DFT results

Crystal & Space group & Case & Method & Surface energy [J m⁻²] \\
\hline
SrAl2 & P6/mmm & (11-20) surface, 11.6 Å film & PET-OMat-S (machine-learned potential) & 0.97 \\